Calculations on B replacing Ga neighboring Mn replacing Ga in wurtzite GaN (P63mc) (charge +2, Cs symmetry, local vibrational mode: the 3rd highest of 8 found about its light atoms, mostly of atoms other than the defect's B) with r²SCAN yield a fraction of the mode's kinetic energy on an N atom 1.53 Å from the defect's B (largest fraction among 3 such atoms) of 0.29, a mode kinetic energy fraction on N at 1.53 Å from the defect B atom (2nd highest value among 3 such neighbors) of 0.28, a fractional contribution to the mode's kinetic energy from the 3rd largest contributor of 3 nitrogen atoms 1.53 Å from the defect's boron of 0.27 and a fraction of the mode's kinetic energy on a nearby N atom of 0.07.

With r²SCAN, we obtain for F at an interstitial site neighboring O at an interstitial site in diamond-cubic Ge (Fd-3m) (at the measured lattice, charge +1, Cs symmetry, local vibrational mode: the 3rd highest of 4, mainly a stretch of Ge-F) a fraction of the mode's kinetic energy localized on the defect's F atom of 0.81, a kinetic energy fraction of the mode localized on a Ge neighbor at 1.76 Å from the defect O of 0.10, a fraction of the mode's kinetic energy localized on the defect's O atom of 0.06, a kinetic energy fraction of the mode localized on a Ge neighbor at 1.82 Å from the defect O of 0.02 and an angle between ⟨110⟩ and the displacement of the defect F atom of 14 °.

Calculations on Si on La's site next to a vacancy of O in hexagonal La2O3 (P-3m1) (charge +2, at a 6-fold site of O, C1 but nearly Cs symmetry, local vibrational mode: the 3rd highest of 4, mostly of atoms other than the defect's Si) with r²SCAN yield a fraction of the mode's kinetic energy on one O atom 1.68 Å from the defect Si atom of 0.52, a kinetic energy distribution (KED) fraction for the more strongly contributing of 2 O atoms located 1.65 Å from the defect Si of 0.14, a fraction of the mode's kinetic energy on one O atom 1.66 Å from the defect Si atom of 0.13, a KE(O)/KE(mode) for O at 1.65 Å from defect Si (lower ratio of 2 such atoms) of 0.13 and a fraction of the mode's kinetic energy localized on the defect's Si atom of 0.08.

Calculations on Nb replacing Mo neighboring O replacing S in 2H-MoS2 (2H polytype, at the measured lattice, charge -1, Cs symmetry, local vibrational mode: the 2nd highest of 4) with r²SCAN (remark: may lie within the host's longitudinal optical band) yield a fraction of the mode's kinetic energy localized on the defect's O atom of 0.86, a mode KE fraction on one Mo at 2.06 Å from defect O (higher of 2 values) of 0.05, a squared amplitude of the normalised mass-weighted eigenvector on a Mo atom 2.06 Å from the defect O, smaller of 2 such values of 0.04, a kinetic energy fraction of the mode localized on a Nb neighbor at 2.08 Å from the defect O of 0.02 and a vibration angle of the defect's O atom with respect to the c-axis of 90 °.

Calculations on a vacancy of O next to interstitial H in cubic Sc2O3 (Ia-3) (charge 0, C1 symmetry, local vibrational mode: the 2nd highest of 2) with r²SCAN (remark: the H fills the vacancy) yield a fraction of the mode's kinetic energy localized on the defect's H atom of 0.96 and an angle between ⟨111⟩ and the displacement of the defect H atom of 8 °.

With r²SCAN, we obtain for Sb replacing Si neighboring F at an interstitial site in zincblende SiGe (an ordered alloy, charge 0, Cs symmetry, local vibrational mode: the 2nd highest of 5 found about its light atoms, mostly of atoms other than the defect's F) (remark: the defect has a further local mode, which wasn't calculated) a kinetic energy fraction of the mode localized on a Si neighbor at 1.84 Å from the defect F of 0.39, a squared amplitude of the normalized mass-weighted eigenvector on a nearby Ge atom (larger value of 2 such atoms) of 0.05 and a modal KE fraction (nearby Ge, lower value of 2) of 0.04.

With r²SCAN, we obtain for Si replacing Ga neighboring Si replacing Ga in cubic GaP (charge 0, Cs symmetry, local vibrational mode: the 6th highest of 6, in a phonon gap) (remark: the structure may be metastable in r2SCAN) a fractional contribution to the mode's kinetic energy from the defect silicon atom whose nearest phosphorus neighbour is further away of 0.09, a mode KE fraction on one P at 2.28 Å from defect Si (higher of 2 values) of 0.08, a squared amplitude of the normalised mass-weighted eigenvector on a P atom 2.28 Å from the defect Si, smaller of 2 such values of 0.07, a fractional contribution to the mode's kinetic energy from the defect silicon atom whose nearest phosphorus neighbour is closer of 0.06, a mode KE fraction on one P at 2.27 Å from defect Si (higher of 2 values) of 0.06 and a squared amplitude of the normalised mass-weighted eigenvector on a P atom 2.27 Å from the defect Si, smaller of 2 such values of 0.05.

With r²SCAN, we obtain for a substitutional Sn impurity neighboring H at an interstitial site in diamond (C) (charge +1, nearly C3v symmetry, local vibrational mode: the highest of 2, mainly a stretch of C-H) a fraction of the mode's kinetic energy localized on the defect's H atom of 0.93, a kinetic energy fraction of the mode localized on a C neighbor at 1.03 Å from the defect H of 0.07 and an angle between ⟨111⟩ and the displacement of the defect H atom of 1 °.

Calculations on Al replacing Y neighboring a missing O atom in C-type Y2O3 (charge +2, C1 symmetry, local vibrational mode: the 2nd highest of 3, mostly of atoms other than the defect's Al) with r²SCAN (remark: the structure may be metastable in r2SCAN; may lie within the host's longitudinal optical band) yield a kinetic energy distribution (KED) fraction for the more strongly contributing of 2 O atoms located 1.83 Å from the defect Al of 0.49, a KE(O)/KE(mode) for O at 1.83 Å from defect Al (lower ratio of 2 such atoms) of 0.19, a fraction of the mode's kinetic energy localized on the defect's Al atom of 0.07, a fraction of the mode's kinetic energy on one O atom 1.82 Å from the defect Al atom of 0.07, a fraction of the mode's kinetic energy on one O atom 1.86 Å from the defect Al atom of 0.04 and a fraction of the mode's kinetic energy on a nearby O atom of 0.02.

With r²SCAN, we obtain for B on In's site next to interstitial H in zinc-blende InP (F-43m) (charge +1, C3v symmetry, local vibrational mode: the 8th highest of 10, in a phonon gap) a largest single-atom fractional contribution to the mode kinetic energy among the 3 P neighbors 1.97 Å away from the B of the defect of 0.23, a fraction of the mode's kinetic energy on a P atom 1.97 Å from the defect's B atom (2nd largest fraction among 3 such atoms) of 0.18, a fraction of the mode's kinetic energy on a P atom 1.97 Å from the defect's B atom (3rd largest fraction among 3 such atoms) of 0.15, a fraction of the mode's kinetic energy localized on the defect's B atom of 0.14 and a kinetic energy fraction of the mode localized on a P neighbor at 1.42 Å from the defect H of 0.09.